Simulation summary

thermal ALD of Mo on Mo(111) from MoO2Br2, then O2, then H2 (doses: 10 Pa for 2 s then 100 Pa for 10 s then 100 Pa for 10 s, with 5 s purges) was studied in a mean-field microkinetic model on rev-vdW-DF2 (worse than guessing on published processes) (remark: this model missed its lab check; a real surface may go on oxidising; saturation is unsure, as dense layers rebuild the surface; rests on which adsorbates are assumed to crowd each other; the precursor may go on decomposing, so the real window may end far lower; the film may be impure; by-products leave only because the model's crowding weakens their binding), where its lower limit of the ALD temperature window (scanned from 50 to 400 °C) equals 400 °C and its top of the ALD temperature window over a 50 to 400 °C sweep equals 400 °C. monolayer puckered SnSe (free-standing) containing Al_Sn was studied in r2SCAN+rVV10 (remark: not checked against measurements), where its formation energy in charge state 0, referenced to the fcc Al and α-Sn elemental phases equals -0.09 eV. Within rev-vdW-DF2, the band of the bend of GeH bonded to three Ge (2 modes per cell) at the reacting site after the step PH3(g) → PH2* + H* (at the two atoms of one dimer (bare Ge and bare Ge)) on clean Ge(001)-2×1 (2.6 nm² cell) (remark: the product may have lower forms) is found to have an intensity-weighted average harmonic wavenumber of 523 cm-1. Within transition-state theory on r2SCAN+rVV10, the reaction CoCp(CO)2 → Co(C5H5)(CO)* + CO* (dissociative adsorption) on pristine Ag(111) surface (surface cell area 1.15 nm²) (remark: this method missed its lab check on barriers) is found to have a log10 k (s⁻¹) for barrier crossing from the adsorbed state, 300 °C of 7.3 and a log10 k (s⁻¹) for barrier crossing from the adsorbed state, 400 °C of 8.1. An F atom (bonded to 2 W of the surface) of reacted ClF3 (split into Cl (on W) and 3 × F (on W)) on bare W(110) surface (adsorbed at an areal density of 0.88/nm²) was studied in r2SCAN ΔSCF on r2SCAN+rVV10 geometries (remark: not checked against measurements; other products may be lower), where its ΔE<sub>B</sub>(F 1s) + Φ(adsorbate-free surface), relative to the average over 3 F bonded to Cl in gaseous ClF<sub>3</sub> equals -3.78 eV, its initial-state part of the F 1s shift (relative to F bonded to Cl in gaseous ClF3, a mean over 3 such atoms, after adding the adsorbate-free surface's work function) equals -0.64 eV and its final-state (screening) part of the F 1s shift (relative to F bonded to Cl in gaseous ClF3, a mean over 3 such atoms, after adding the adsorbate-free surface's work function) equals -3.14 eV. the reaction Al(C2H5)3Cl* → Al(C2H5)2Cl* + C2H5* on Al/Cu-terminated η2-CuAl(001) (axes b < c < a) was studied in harmonic transition-state theory on rev-vdW-DF2 (remark: this method missed its lab check on barriers), where its log10 of the rate constant of the forward reaction in s⁻¹ at 200 °C equals 7.3, its log10 of the rate constant of the forward reaction in s⁻¹ at 300 °C equals 8.2, its log10 of the rate constant of the forward reaction in s⁻¹ at 400 °C equals 8.8 and its base-10 logarithm of the per-site reverse rate constant in s⁻¹ at 300 °C and unit coverages equals 1.5. The reaction O-H* + Zr(NEt2)4 → O-Zr(NEt2)3* + HNEt2 (first ligand exchange) on hydroxylated m-ZrO<sub>2</sub>(-111) surface with 4.5 nm⁻² of bridging OH (1.33 nm² surface cell) was studied in r2SCAN+rVV10, where its vacuum-aligned highest occupied eigenvalue of the initial slab equals -6.53 eV, its E<sub>LUMO</sub> − E<sub>vac</sub> of the slab before reaction equals -2.10 eV and its μ<sub>z</sub>(TS) − μ<sub>z</sub>(initial surface) per cell with z pointing out of the surface equals 0.19 e Å. An O atom (of a hydroxyl; neighbours Ga at 1.92 Å (which has 4 O), In at 2.13 Å (6 O); H at 0.976 Å; 0.98 Å from the defect) at interstitial H (charge +1; as a hydroxyl; nearest metals Ga at 2.5 Å, In at 2.6 Å, Ga at 2.7 Å, Ga at 2.8 Å and In at 3.2 Å) in amorphous In-Ga oxide (In:Ga = 1:2) was studied in LAK with a full core hole on r2SCAN geometries (remark: such values missed their lab check; a learned potential made the glass), where its chemical shift of the O K absorption edge onset vs. the same atom with the defect absent equals 2.46 eV and its shift in the center of gravity of the O K-edge absorption relative to the same atom without the defect equals 1.06 eV.